Calculated properties

With PBEsol, we obtain for Mo on Ti's site at the prismatic ⟨a⟩ edge dislocation in Ti [P63/mmc] (Burgers vector 1/3⟨11-20⟩, line along [0001], glide plane (1-100), one defect per 9.2 Å of line) a dNN(Mo) in the bulk of 2.70 Å and a Lowdin charge of Mo, bulk of -0.21 e.
With HSE06, we obtain for the Ge_Ga–F_N pair in GaN (total magnetization (μB): 0 for q = +3, 1 for q = +2) (remark: one charge is never the lowest (negative U); the pair isn't bound at some charges; such values missed their lab check) a reorganization energy in charge state +3, from the optimized geometry of charge state +2 of 1.43 eV.
Calculations on zinc blende ZnO co-doped with 25% Na and 25% Al on the cation sites (0 GPa, Zn24Na12Al12O48 quasirandom supercell, single configuration) with r²SCAN+rVV10 yield an effective coordination number (ECN) of O of 3.1 and a mean O bond length of 1.896 Å.
Calculations on Hf(CH3)(NH2)Cp2 adsorbed on Hf/N-terminated HfN(100) with RPBE//rev-vdW-DF2 (remark: the same calculation in rev-vdW-DF2 missed its lab check) yield a formation energy (reference phases: Hf(s), CH4(g), NH3(g), H2(g)) of 11.67 eV.
With r²SCAN on HSE06 geometries, we obtain for vanadium in an interstitial position next to Au at a substitutional site in Si (charge +1, spin 1/2, about C2v symmetry, nucleus: Si with 4 Si at 2.33 to 2.42 Å and 1 V at 2.47 Å, 2.47 Å from the atom with the most spin, mean of 2 alike) (remark: the ground state is unsure; may be spin-contaminated; rough, as it's sensitive to the k-mesh; the isotropic part lacks core polarization) an isotropic hyperfine interaction with the ²⁹Si nucleus of 45.1 MHz and a b(²⁹Si) (A∥ = a + 2b) of 2.23 MHz.
Calculations on a Zn atom (bonded to 4 O; 3.33 Å from the defect) at interstitial H (charge -1; as a hydroxyl; nearest metals Zn at 2.4 Å, Zn at 2.5 Å, In at 2.7 Å, In at 3.0 Å and Zn at 3.1 Å) in amorphous indium gallium zinc oxide with an atomic ratio of In:Ga:Zn = 5:1:3 with HSE06 on r²SCAN geometries (remark: such values missed their lab check; a learned potential made the glass; it may ionize in a larger cell; metals trap two of the electrons, and in HSE06 such forms are almost never as stable as charge +1; the sign means little, as η is near 1) yield a ⁶⁷Zn quadrupolar coupling constant C_Q of -23.3 MHz.
With r2SCAN, we obtain for the 12 Ga atoms in amorphous Ga-Zn oxide (Ga:Zn = 1:5) (defect-free, quenched sample 5) (remark: not checked against measurements; a learned potential made the glass) an average initial-state Ga 1s binding energy shift of the 12 atoms coordinated by 4 O, relative to the average over all Ga atoms of 0.00 eV.
Calculations on gaseous VF5 (name: vanadium pentafluoride) with ωB97M-V//ωB97X-D3(BJ) (remark: not checked against measurements; unsure, as CCSD(T) disagrees) yield a vertical photodetachment energy of the anion of 5.04 eV.
Calculations on the reaction SiH3SiH2* → SiH3* + SiH2* on Si-terminated Mo3Si(110) precovered with 14.8 Si per nm² (1.35 nm² cell) with harmonic transition-state theory on optB88-vdW//rev-vdW-DF2 (remark: the same calculation in rev-vdW-DF2 missed its lab check on clean surfaces' barriers; the layer has a lower arrangement that the search missed) yield a decadic logarithm of the forward rate coefficient in s⁻¹ at 200 °C of 0.7, a decadic logarithm of the forward rate coefficient in s⁻¹ at 300 °C of 2.7 and a decadic logarithm of the forward rate coefficient in s⁻¹ at 400 °C of 4.1.
Calculations on S migration by the interstitial mechanism in Co [P63/mmc] (ferromagnetic, in the fastest direction, within the (001) plane) with r²SCAN + harmonic transition-state theory on rescaled RPBE geometries and vibrations (remark: not checked against measurements; this functional tends to overestimate metals' moments; most of the impurity would be trapped at vacancies, so a measured diffusivity would be lower) yield a log₁₀[D(100 °C)/(m² s⁻¹)] of -12.5, a log₁₀[D(400 °C)/(m² s⁻¹)] of -9.7, a log₁₀[D(800 °C)/(m² s⁻¹)] of -8.4, a diffusion activation energy Q (from the slope of the Arrhenius plot at 400 °C) of 0.46 eV and a log10 of the diffusion pre-exponential factor D0 (m²/s) at 400 °C of -6.3.
Calculations on SiCl4* → SiCl3* + Cl* on Si-terminated CoSi2(111) with 3.4 Cp nm⁻² preadsorbed (1.49 nm² surface supercell) with harmonic transition-state theory on optB88-vdW//rev-vdW-DF2 (remark: the same calculation in rev-vdW-DF2 missed its lab check on clean surfaces' barriers; the barrier may be too high, as the path starts above the reactants' lowest state; the surface itself rearranges; the layer rearranges into a higher form than its reference, and a lower one may exist; the search may have missed a lower arrangement of the layer; the barrier may be too low, as DFT didn't follow the whole path; may be too fast, as any rise to the separated fragments isn't counted) yield a decadic logarithm of the forward rate coefficient in s⁻¹ at 200 °C of -2.8, a decadic logarithm of the forward rate coefficient in s⁻¹ at 300 °C of 0.1, a decadic logarithm of the forward rate coefficient in s⁻¹ at 400 °C of 2.1 and a log10(reaction probability per collision from the gas) at 300 °C, site blocking by the layer ignored of -11.0.
Calculations on the reaction Ge-O + NH3 → Ge-NH2 + H-O of one molecule with one Ge-O bond in amorphous GeO2 (at one 1.76 Å bond picked as typical, with the attacked Ge bonded to O at 1.76, O at 1.76, O at 1.76 and O at 1.77 Å, and the leaving O to 2 Ge at an angle of 126° to the bond, at the transition state) with r²SCAN+rVV10 (remark: a learned potential made the glass; the highest of 2 saddles; a higher saddle may lie on the way) yield an imaginary frequency ν‡ with the rest of the glass network frozen of 247 cm⁻¹, an interatomic distance from the attacked Ge center to the leaving-group O of 3.18 Å, a Ge–N distance (attacked atom to the molecule's N) of 1.88 Å, a distance between the N of the molecule and the transferred H of 1.25 Å and a d(O_leaving–H_transferred) of 1.23 Å.
Calculations on an O atom (bonded to 1 In and 2 Ga at 1.82 to 2.17 Å) in amorphous indium-gallium oxide (1:2 In:Ga) (quenched structure 8, no defects) with LAK on r²SCAN geometries (remark: such values missed their lab check; a learned potential made the glass) yield a ¹⁷O NMR quadrupolar coupling parameter C_Q of 5.77 MHz.
With r²SCAN+rVV10 on rev-vdW-DF2 geometries, we obtain for an ordered monolayer of the carboxylic acid C7H5F9O2 (R-COOH → RCOO* + ½ H2, R = 1H,1H,2H,2H-perfluorohexyl) on bare Cu(100) (2.25 molecules per nm², 1 per cell) (remark: not checked against measurements) a monolayer formation energy per molecule from the uncoated substrate and the vapor (negative values favorable) of -1.71 eV and a work function of the surface without the monolayer of 4.65 eV.
Calculations on Mn on Ta's site in ferroelectric LiTaO3 [R3c] with r2SCAN (remark: this charge state isn't settled) yield a net atomic charge of Mn from Bader analysis, defect charge state +1 of 2.12 e and a net atomic charge of Mn from Bader analysis, defect charge state 0 of 2.09 e.
With a mean-field microkinetic model on optB88-vdW//rev-vdW-DF2 (worse than guessing on published processes), we obtain for thermal ALD of TiSi2 on Si/Ti-terminated C54-structured TiSi2(131) (a < b < c) with the dosing sequence Ti(N(CH3)2)4 → SiH3CH3 (doses: 10 Pa for 2 s then 100 Pa for 10 s, with 5 s purges) (remark: this model missed its lab check; the model has no sink for the precursor's carbon, so any that stays limits growth; saturation is unsure, as dense layers rebuild the surface; no growth of TiSi2, with solid C favoured; that may be false, as this functional puts deposition too far uphill) a net number of Si atoms deposited per unit area per cycle at 100 °C of 0.00 atoms/nm², a net number of Ti atoms deposited per unit area per cycle at 100 °C of 0.00 atoms/nm², a net number of Si atoms deposited per unit area per cycle at 200 °C of 0.00 atoms/nm², a net number of Ti atoms deposited per unit area per cycle at 200 °C of 0.00 atoms/nm², a net number of Si atoms deposited per unit area per cycle at 300 °C of 0.00 atoms/nm² and a net number of Ti atoms deposited per unit area per cycle at 300 °C of 0.00 atoms/nm².
With r2SCAN, we obtain for Al on Si's site next to a vacancy of C in 4H-SiC [P63mc] (on the hexagonal site of C and the quasi-cubic site of Si, net spin 0 μB at charge +1 and 1 μB at charge 0, in a metastable form at charge +1) (remark: such energies were too low in their lab check) an Eem^vert (e⁻ capture, initial q = +1) of 0.69 eV, an E_abs for electron photoemission to the conduction band from q = 0 (vertical) of 1.54 eV, a vertical emission energy for radiative capture of a hole by the defect in charge state 0 of 1.07 eV and a vertical valence-band-to-defect transition energy, initial charge +1 of 1.92 eV.
With r²SCAN+rVV10 on rescaled r²SCAN geometries, we obtain for the point defect C_i in TaN [P-62m] (lowest-energy site, C referenced to CH4 with H2 as by-product) (remark: not checked against measurements; the lowest interstitial has a host atom off its site, which may take a high barrier to reach; in the undisturbed crystal it would dissolve less, bind to vacancies much more strongly and perhaps move faster) a solution energy without ZPE correction of 3.21 eV and a dissolution energy with r2SCAN zero-point correction of 2.68 eV.
Calculations on the reaction Ir(C2H4)2(Cp)* → Ir(C2H4)2* + (Cp)* on Ir(211) with harmonic transition-state theory on rev-vdW-DF2 (remark: this method missed its lab check on barriers; an adsorbate's ring lies on the surface, and has nearly left its metal; the saddle has no imaginary mode on a rigid slab; it probably has a faster way to split) yield a decadic logarithm of the forward rate coefficient in s⁻¹ at 200 °C of 12.4, a decadic logarithm of the forward rate coefficient in s⁻¹ at 300 °C of 12.4 and a decadic logarithm of the forward rate coefficient in s⁻¹ at 400 °C of 12.4.
With RPBE//rev-vdW-DF2, we obtain for the decomposition CHCHC* → CHC* + CH* on CuAl(001) in its η2 phase (Al/Cu-terminated, axes b < c < a) (remark: the surface itself rearranges; a much lower path may exist) a barrier height from the adsorbed reactant to the transition state of 1.70 eV.
With r²SCAN+rVV10//rev-vdW-DF2, we obtain for solid Ga(C8H13O3)3 (C8H13O3 has SMILES CC([O-])=CC(=O)OC(C)(C)C) (hypothetical molecular crystal, P21/c, primitive cell containing 4 f.u., structure prototype: the Al analog) (remark: the same calculation in rev-vdW-DF2 missed its lab check on differences between like compounds) a magnitude of the static lattice energy (vibrations neglected) of 168.9 kJ mol⁻¹ and a molar enthalpy of sublimation at T = 298 K, taken as the electronic sublimation energy minus 2RT of 164.0 kJ mol⁻¹.
Calculations on the reaction H2* → 2 H* on Al-terminated RuAl(100) precovered with 7.4 CH3 per nm² (1.07 nm² surface supercell) with harmonic transition-state theory on rev-vdW-DF2 (remark: this method missed its lab check on clean surfaces' barriers) yield a log10 of the reverse rate constant in s⁻¹ at 300 °C, per site at unit coverages of -1.5 and a log10(reaction probability per collision from the gas) at 300 °C, site blocking by the layer ignored of -10.2.
With binary-encounter-Bethe (BEB) theory on Hartree-Fock orbitals with an ωB97M-V threshold, we obtain for gaseous SnH2(OH2) (name: aquadihydridotin) (remark: this method missed its lab check) a maximum total electron-impact ionization cross section of 7.81 Å².
Calculations on gaseous Ir(C5Me5)(C2H4)2 (name: bis(ethylene)(pentamethylcyclopentadienyl)iridium) with G0W0@ωB97X-D3(BJ)//ωB97X-D3(BJ) (remark: not checked against measurements) yield an EB of occupied level 1 (numbered from the HOMO, degenerate levels grouped) of 7.0 eV, an EB of occupied level 2 (numbered from the HOMO, degenerate levels grouped) of 7.5 eV, an EB of occupied level 3 (numbered from the HOMO, degenerate levels grouped) of 7.7 eV, an EB of occupied level 4 (numbered from the HOMO, degenerate levels grouped) of 8.4 eV, an EB of occupied level 5 (numbered from the HOMO, degenerate levels grouped) of 8.7 eV and an EB of occupied level 6 (numbered from the HOMO, degenerate levels grouped) of 9.7 eV.
With ωB97X-D3(BJ), we obtain for the gas-phase silylation MoCp2Cl2 + SiH4 → Mo(SiH3)CpCl2 + CpH a d(Mo-C) for the reacting bond of reactant 1 of 2.22 Å, a Mo–C Mayer bond order in the first reactant (reacting bond) of 2.61, a Hirshfeld partial charge on the Mo atom of the first reactant of 0.50 e, a length of the reacting H–Si bond in the second reactant of 1.48 Å and a second-reactant Mayer bond order for the H–Si bond that undergoes reaction of 0.96.
Calculations on O vacancy close to the Ge(001)/Al2O3 interface (6.0 Å into the amorphous Al2O3 from interface 1, the upper (001) face of Ge against Al2O3, total charge +1, reaction: H in the O vacancy → the vacancy + H on a nearby anion) with r²SCAN + harmonic transition-state theory (remark: one path at one site in one model; a route with other bond changes is lower; only H's modes are counted; no tunnelling; not checked against measurements) yield a forward H/D kinetic isotope effect at 125 °C of 1.7, a forward H/D kinetic isotope effect at 400 °C of 1.5, a kH/kD for the reverse reaction at 125 °C of 4.9 and a kH/kD for the reverse reaction at 400 °C of 2.7.
Calculations on SiH2Cl2 adsorbed on Si-terminated IrSi(011) (axes b < a < c) precovered with 7.6 Si per nm² (1.57 nm² cell) with rev-vdW-DF2 yield a length of the Cl–Si bond in the adsorbed state of 2.06 Å and a length of the longest Si-H bond within the adsorbed species of 1.49 Å.
Calculations on gaseous W(CO)5(SMe2)⁺ (doublet, cation of: pentacarbonyl(dimethyl sulfide)tungsten) with ωB97X-D3(BJ) yield a Hirshfeld charge of the tungsten atom of 0.11 e, a least positive net Hirshfeld charge on one coordinated CO of 0.05 e, a most positive Hirshfeld fragment charge of any coordinated CO of 0.15 e, a q_Hirshfeld(SMe₂) of 0.41 e, a net Hirshfeld spin population at the W site of 0.60 and a lowest Hirshfeld ligand spin population ρs(CO) of 0.00.
With TASK, we obtain for a Si vacancy near the interface of HfO2/SiO2 on Si(001) (4.4 Å into the Si from interface 1, the upper (001) face of Si against SiO2, at a site bonded to 4 Si) (remark: one site in one model; shallow levels aren't counted; a nearby site is lower; a lower state of another sort isn't counted; the defect moves or rebonds away from this site; a broken-symmetry spin state) an equilibrium charge state at EF = E_VBM of Si of 0.00 e and a q at EF = E_CBM of Si of -2 e.
Calculations on the Na_i–Ge_Si pair in α-quartz SiO2 (net magnetization 0 μB (q = +1), 1 μB (q = 0), metastable geometry for q = +1) with HISS (remark: one charge is never the lowest (negative U); from an extrapolated curve; such values missed their lab check) yield a reorganization energy in charge state 0, from the optimized geometry of charge state +1 of 3.59 eV.
With r2SCAN, we obtain for an O atom (bonded to 1 Ga and 2 Zn; 3.65 Å from the defect) at an O vacancy holding two H (charge +2; as one H on metal and a hydroxyl; the missing O was bonded to 2 In and 2 Zn; nearest metals In at 1.9 Å, Zn at 2.1 Å, Zn at 2.2 Å, Ga at 3.1 Å and In at 3.2 Å) in amorphous In-Ga-Zn oxide (In:Ga:Zn = 1:1:4) (remark: such values missed their lab check; a learned potential made the glass) a ¹⁷O NMR quadrupolar coupling parameter C_Q of 5.13 MHz and an asymmetry ηQ of the quadrupole coupling tensor of 0.44.
With r²SCAN on r²SCAN+rVV10 geometries, we obtain for an O atom (bonded to Ru; one of 2 alike) of intact adsorbed RuO4 on chlorinated rutile TiO2(110), with 2.6 terminal Cl and 2.6 bridging Cl per nm² (at a coverage of 0.87/nm²) (remark: less sure, as electrons probably drifted into a level that the hole pulls down) an O Bader charge (core-hole state, incl. hole charge) of -0.37 e and a change in adsorbate Bader electron population from the ground state to the core-hole state (overestimates electron transfer) of 0.60.